Within optB88-vdW//rev-vdW-DF2, the reaction chd* → cyclo[CH2CHCHCHCHCH]* + H* on Ru(0001) precovered with 2.5 acac per nm² (1.59 nm² cell, acac: acetylacetonate, chd: 1,3-cyclohexadiene) (remark: the same calculation in rev-vdW-DF2 missed its lab check on clean surfaces' barriers) is found to have an activation barrier from the adsorbed reactant of 0.02 eV.